DFT results

compound & case & theory & remark & mean differential reaction energy over the range from zero to this coverage [eV] \\
\hline
CoSi$_2$(111) with Si–Co–Si trilayer termination and 12.8 Cl atoms nm⁻² adsorbed on the initially clean surface & reaction HCl(g) → Cl(surface) + 1/2 H2(g), 1.10 nm² slab cell & RPBE//r2SCAN+rVV10 & not checked against measurements; a rebuilt layer, which a real surface needn't reach & -0.48 \\